Simulation summary

InBP$_{2}$ in R3m, No. 160, (11$\bar{2}$0) slab, 5.4 Å thick film by r2SCAN meta-GGA → ⟨d$_{NN}$⟩ 2.075 Å, film thickness measured between the outermost atomic centers 4.343 Å, minimum nearest-neighbour distance 1.903 Å
TaMoS4 in P-3m1, Sb substituting for Ta, 1 in 6 by DFT-LDA → D(E) averaged from about 0.4 eV below to about 0.4 eV above E$_{F}$ 0.287 states/eV per atom
Bi2Sb2SeTe5 in Cm, sheet, 2 layers by PBE+D3(BJ) → theoretical band gap 0.4 eV
MoSTe in P$\bar{3}$m1, No. 164, neutral Te self-interstitial (Te$_\text{i}$), 36-atom supercell, referenced to the pure elements by PBE+D3(BJ) (remark: doubtful: the cells may differ in a second way, such as a distortion that only some of them made, so their differences needn't come from the stated change) → energy of formation 1.8 eV